{"formula": "silicon", "case": "(Pt_Si–Na_i) defect complex, total magnetic moment 0 μB for q = +1 and 1 μB for q = 0", "xc": "HSE06", "remark": "the spin is unsure; such energies were too low in their lab check", "vertical emission energy for radiative capture of an electron by the defect in charge state +1 [eV]": 0.47, "vertical excitation energy from the defect level to the CBM, initial charge state 0 [eV]": 0.77, "vertical emission energy for radiative capture of a hole by the defect in charge state 0 [eV]": 0.37, "vertical optical transition energy for hole ionization at q = +1 [eV]": 0.67}
{"formula": "4H-SiC", "sg": "P63mc", "case": "Cu on Si's site, on the hexagonal site of Si, net spin 2 μB at charge -1 and 1 μB at charge -2", "xc": "HSE06", "remark": "such energies were too low in their lab check", "vertical emission energy for radiative capture of an electron by the defect in charge state -1 [eV]": 1.00, "vertical excitation energy from the defect level to the CBM, initial charge state -2 [eV]": 1.56, "vertical emission energy for radiative capture of a hole by the defect in charge state -2 [eV]": 1.58, "vertical optical transition energy for hole ionization at q = -1 [eV]": 2.14}
{"formula": "baddeleyite-type hafnium oxide", "case": "Vac_Hf center, total magnetic moment 1 μB for q = -3 and 0 μB for q = -4", "xc": "HISS", "remark": "one charge is never the lowest (negative U); the host also self-traps holes; such values missed their lab check", "vertical emission energy for radiative capture of a hole by the defect in charge state -4 [eV]": 0.94, "vertical optical transition energy for hole ionization at q = -3 [eV]": 4.27}
{"formula": "monoclinic zirconia", "case": "Li_Zr center, total magnetic moment 1 μB for q = 0 and 0 μB for q = -1", "xc": "DD-r2SCAN", "remark": "such values missed their lab check", "vertical emission energy for radiative capture of an electron by the defect in charge state 0 [eV]": 2.45, "vertical excitation energy from the defect level to the CBM, initial charge state -1 [eV]": 5.57}
{"formula": "beta-silicon nitride", "case": "(Mg_Si–Vac_N) defect complex, on N bonded to 3 Si at 1.73 Å on average, magnetization 0 μB per cell at charge -1 and 1 μB per cell at charge -2", "xc": "r2SCAN", "remark": "such energies were too low in their lab check", "vertical emission energy for radiative capture of an electron by the defect in charge state -1 [eV]": 0.36, "vertical excitation energy from the defect level to the CBM, initial charge state -2 [eV]": 2.22, "vertical emission energy for radiative capture of a hole by the defect in charge state -2 [eV]": 2.77, "vertical optical transition energy for hole ionization at q = -1 [eV]": 4.62}
{"formula": "α-quartz SiO2", "sg": "P3221", "case": "Bi on Si's site, net spin 1 μB at charge 0 and 0 μB at charge -1", "xc": "HSE06", "remark": "such energies were too low in their lab check", "vertical emission energy for radiative capture of an electron by the defect in charge state 0 [eV]": 3.21, "vertical excitation energy from the defect level to the CBM, initial charge state -1 [eV]": 5.91, "vertical emission energy for radiative capture of a hole by the defect in charge state -1 [eV]": 1.91, "vertical optical transition energy for hole ionization at q = 0 [eV]": 4.62}
{"formula": "sapphire (alumina)", "case": "Se_O center, total magnetic moment 1 μB for q = +1 and 0 μB for q = 0", "xc": "HISS", "remark": "one charge is never the lowest (negative U); such values missed their lab check", "vertical emission energy for radiative capture of an electron by the defect in charge state +1 [eV]": 5.26, "vertical excitation energy from the defect level to the CBM, initial charge state 0 [eV]": 7.79, "vertical emission energy for radiative capture of a hole by the defect in charge state 0 [eV]": 1.65, "vertical optical transition energy for hole ionization at q = +1 [eV]": 4.19}
{"formula": "gallium nitride", "case": "Si_N center, total magnetic moment 0 μB for q = +3 and 1 μB for q = +2", "xc": "r2SCAN", "remark": "it has rearranged away from the named sites; one charge is never the lowest (negative U); the same atoms are lower as another defect; such energies were too low in their lab check", "vertical emission energy for radiative capture of an electron by the defect in charge state +3 [eV]": 0.93, "vertical excitation energy from the defect level to the CBM, initial charge state +2 [eV]": 2.10, "vertical emission energy for radiative capture of a hole by the defect in charge state +2 [eV]": 0.27, "vertical optical transition energy for hole ionization at q = +3 [eV]": 1.44}